With r²SCAN+rVV10, we obtain for a parallel-plate capacitor of wurtzite-type AlN(0001) with both Pt(111) plates grounded (8 cation planes thick, fcc Pt strained to fit the film, abrupt single-domain model, with 1/3 H added for each outermost cation at its top interface, polarized toward the top interface, at the interface that the polarization points toward) (remark: not checked against measurements; an electrode reconstructed) a maximum N–cation rumpling at the film's termination (positive for N outward) of -0.62 Å.